Calculated properties

Pa₃Sb₄ (I4̄3d) was studied in DFT (r2SCAN), where its heat of formation equals -0.66 eV atom⁻¹.